Crystal, Symmetry, Case, Theory, Result
Al1 Ca1 Ga1 Zn2, -, "film, in (100) orientation,, ~10 Å thick ({100} of the parent tetragonal lattice), outermost Al replaced by In", PBEsol, ⟨dNN⟩ 2.642 Å; vertical distance between the top and bottom atoms 8.886 Å; nearest-neighbor distance between a substituted site and the rest of the film 2.712 Å
PtNiAl2, -, "(110) film, about 8 Å thick, with Ga for the outermost Al", PBEsol, ⟨dNN⟩ 2.498 Å; vertical distance between the top and bottom atoms 6.599 Å; nearest-neighbor distance between a substituted site and the rest of the film 2.570 Å
Ti3PdAl2, -, "(100) film, about 10 Å thick ({110} on the underlying tetragonal axes), with Ga for the outermost Al", PBEsol, ⟨dNN⟩ 2.646 Å; vertical distance between the top and bottom atoms 7.585 Å; nearest-neighbor distance between a substituted site and the rest of the film 2.662 Å
Pt2NiCu9, P-3m1, "(0001) surface, 12.5 Å film", r2SCAN, ⟨dNN⟩ 2.528 Å; geometric slab thickness excluding atomic radii 10.43 Å; separation of the closest pair of atoms 2.516 Å
Ir2 Ti1, Cmmm, "(010)-oriented surface, 5.9 Å thin film", r2SCAN, ⟨dNN⟩ 2.666 Å; geometric slab thickness excluding atomic radii 3.818 Å; separation of the closest pair of atoms 2.647 Å
Hf1 Pt2 Se3 Te3, Cm, "2D sheet, 2 ML", r²SCAN+D3(BJ), ⟨dNN⟩ 2.614 Å; vertical distance between the top and bottom atoms 9.596 Å; average spacing between adjacent layers 6.180 Å
C3 Hf1 Si2, Imm2, "(100)-oriented surface, 6.4 Å thin film", HSE06, ⟨dNN⟩ 1.878 Å; geometric slab thickness excluding atomic radii 5.258 Å; separation of the closest pair of atoms 1.801 Å
MgCd3ZnTe5, R3m, "(11-20) surface, 6.8 Å film", r2SCAN, ⟨dNN⟩ 2.727 Å; geometric slab thickness excluding atomic radii 5.051 Å; separation of the closest pair of atoms 2.586 Å